Crystal & Symmetry & Functional & Average volume per atom [A^3/atom] \\
\hline
MgCoRuSn & F-43m & DFT (r2SCAN) & 15.0 \\